- BeCd₂O₃ (beryllium cadmium oxide) (space group Cmc2₁, #36), (110) slab, film thickness 15.0 Å: SevenNet-l3i5 (machine-learned potential) surface energy per unit area 1.64 J/m²
- CaSr₂BaSb₂O(100) surface (space group I4mm, #107), film thickness 9.9 Å: MACE-MPA-0 (machine-learned potential) surface energy per unit area 0.52 J/m²
- Ag₄Sr₂TeS₃ (space group Amm2, #38): r2SCAN calculated bandgap 0.93 eV
- ZrHf₄S₈Te₂, P on the S site (site 2 of 4) in a sheet, on 1 of 24 sublattice sites: WC E_vac − EF 5.57 eV
- CoSrSeO₆ (space group P312, #149): PBEsol DOS near EF (about ±0.4 eV) 0.401 states/eV per atom, near-EF spin polarization -71.86 %, max. atomic spin moment ms 0.664 μ_B
- Sc₂CuGa₃ intermetallic (space group P3m1, #156): PET-OMAD-S (machine-learned potential) formation energy from the elements -0.61 eV/atom
- Sr4Au2N (space group I4/mmm), (100) surface, 7.6 Å film: rev-vdW-DF2 (remark: doubtful: it includes the strain energy of another functional's geometry) surface energy per unit area 0.57 J/m²
- Mn3ReO6 (space group P21/c), (010) surface, 7.8 Å film: PBEsol (remark: not the ground state; doubtful) E_vac − EF 4.20 eV
- CoNiCuAl intermetallic (space group F-43m, #216), (110) slab, film thickness 7.9 Å: PBEsol E_vac − EF 4.88 eV
- OsO2Cl2 (space group I4/mmm), sheet, 2 layers: r2SCAN+D3(BJ)-ATM (remark: doubtful) E_vac − EF 7.05 eV
- ScInZnSe₃ (scandium indium zinc selenide) (space group Cmcm, #63): r2SCAN volume per atom 24.9 Å^3/atom
- Sr₃AgIn intermetallic (space group Cmcm, #63), (001) slab, film thickness 5.6 Å: GAM (remark: doubtful) DOS near EF (about ±0.2 eV) 0.975 states/eV per atom
- Sr₂MgZnBi₄ intermetallic (space group I-4m2, #119): PBEsol volume per atom 29.6 Å^3/atom
- CsAsF₄(100) surface (space group C2, #5), film thickness 7.6 Å: HSE06 calculated bandgap 6.26 eV
- CsSbF₄(100) surface (space group C2, #5), film thickness 3.8 Å: HSE03 electron affinity (EA) 2.05 eV
- YBiO₄ (yttrium bismuth oxide) (space group P2/c, #13): HSE06 (remark: doubtful: this method may have relaxed the cell to another structure than the given one) calculated bandgap 2.51 eV
- CsNi₂F₆ (cesium nickel fluoride) (space group I4₁/amd, #141), neutral vacancy on the Cs sublattice, 36-atom supercell: HSE12s total spin magnetic moment of the cell 11 μ_B
- CaLaPt4In2 (space group P-6m2): PBEsol+SOC DOS near EF (about ±0.4 eV) 0.447 states/eV per atom
- Ti₃MnRh₂ intermetallic (space group P4/mmm, #123), Mo on the Ti site (14-fold site), on 1 of 12 sublattice sites: MS-PBEl (remark: doubtful: it includes the strain energy of another functional's geometry) substitution energy E_sub 1.66 eV
- ZnP₂O₄H₄ (space group Pmma, #51), neutral vacancy on the H sublattice (site 1 of 2), 44-atom cell, chemical potentials of the pure elements: optB88-vdW (remark: doubtful: it includes the strain energy of another functional's geometry) ΔEf 1.62 eV
- D022 VAl3 (space group I4/mmm), Au substituting for V, 20% Au: PBEsol DOS near EF (about ±0.4 eV) 0.400 states/eV per atom
- NiRh2S4 (space group I41/amd), As substituting for S, 1 in 16: HSE06 DOS near EF (about ±0.4 eV) 0.412 states/eV per atom
- Ti₁₀ZnSb₅ (titanium zinc antimonide) (space group C2, #5): r2SCAN lattice parameter a 11.72 Å, b 10.47 Å, c 5.259 Å
- Ga₂In₂Se₅Te (space group P1, #1), neutral In self-interstitial, 30-atom supercell: r2SCAN+D3(BJ) max. displacement of host atoms 0.366 Å
- BSe, neutral vacancy on the Se sublattice in a sheet, 36-atom supercell: PBEsol electron affinity (EA) 3.96 eV
- TaMo intermetallic (space group I4/mmm, #139): CHGNet 0.3.0 (machine-learned potential) volume per atom 17.0 Å^3/atom
- GeSi3C3Sn (space group Amm2): LDA (remark: doubtful: it includes the strain energy of another functional's geometry) formation energy from the elements 0.27 eV/atom
- Au₂Cu₄Sn₃Bi₃ intermetallic (space group P3m1, #156), neutral vacancy on the Cu sublattice (site 1 of 4), 36-atom cell, chemical potentials of the pure elements: PBEsol ΔEf 0.23 eV
- CsYbI3 (space group Pnma), (001) surface, 16.6 Å film: PBEsol mean nearest-neighbour (NN) spacing 3.173 Å, slab thickness between the outermost nuclei 15.88 Å, shortest nearest-neighbor distance 2.944 Å
- Nb₂Hf₂CN₃ (space group P4/mmm, #123), Mo on the Hf site (next to 6 N), on 1 of 8 sublattice sites: PBEsol (remark: doubtful) substitution energy E_sub 2.98 eV
- Cd3Zn3S4Se2 (space group P-4m2), neutral Zn vacancy (next to 4 S), 24-atom cell, from the pure elements: MACE-MPA-0 (machine-learned potential) ΔEf 3.62 eV
- La₃Cu₂ intermetallic (space group I4/mmm, #139): r2SCAN calculated bandgap 0.00 eV